Calculated properties

| Compound | Symmetry | Method | Remark | Result | measured |
|---|---|---|---|---|---|
| In5GaAl6O18 | #162 | DFT-HSE06 | - | density 5.73 g/cm³; energy above competing phases 40 meV/atom | - |
| MgBeAl4Si2N8 | #6 | DFT-r2SCAN | - | magnetic moment 0.00 μB per atom | - |
| Mn7C | #123 | DFT-r2SCAN | the magnetic order is undecided | magnetic moment 0.00 μB per atom | - |
| Al2B5 | #12 | DFT-r2SCAN | - | density 2.91 g/cm³; energy above competing phases 28 meV/atom; cohesive energy 5.48 eV/atom; states at Fermi level 0.14 per eV per atom | - |
| Sr3PtN2S2 | #6 | DFT-r2SCAN | - | density 4.59 g/cm³; energy above competing phases 109 meV/atom; cohesive energy 4.75 eV/atom; states at Fermi level 0.15 per eV per atom | - |
| Fe3GaN4 | I-42m | r2SCAN, by a search for non-collinear orders | - | net moment with spins free to turn 0.00 μB per formula unit | - |
| Ba3CdZnSc2As2O5(102) | #119 | DFT-r2SCAN | - | surface energy 0.86 J/m² | - |
| YRhOsS5 | P-1 | r2SCAN+rVV10 | - | density 6.63 g/cm³; energy above competing phases 97 meV/atom; cohesive energy 5.33 eV/atom; states at Fermi level 0.07 per eV per atom | - |
| CaSiO3(11-20) | #148 | DFT-r2SCAN | - | surface energy 1.03 J/m² | - |
| HgNbSe3 | P21 | r2SCAN+rVV10 | the magnetic order is undecided | largest atomic moment 0.54 μB; magnetisation 0.08 T; size of the spin polarisation at Fermi level 55 %; lead of parallel spins over the best other order 0.0 meV per magnetic atom | - |
| NiAlGe2 | P-3m1 | DFT-r2SCAN | - | volume 17.3 Å³ per atom | - |
| Li2CoNi6Ga3 | #164 | DFT-r2SCAN | - | bulk modulus 150 GPa | - |
| millerite (NiS) | #160 | DFT-r2SCAN | - | largest atomic moment 0.57 μB; magnetisation 0.00 T; size of the spin polarisation at Fermi level 0.00 %; lead of parallel spins over the best other order -5 meV per magnetic atom | NiS (B8, P63/mmc): ordered moment = 1.5 μB (for Ni, 0 K) |
| SrMn2PtTe6 | Pm | DFT-r2SCAN | - | formation energy -0.70 eV per atom | - |
| Zr2Mn3Al | #166 | DFT-r2SCAN | - | magnetic moment 0.00 μB per atom | - |
| AgAsSe3 | #4 | r2SCAN+rVV10 | - | formation energy -0.07 eV per atom | - |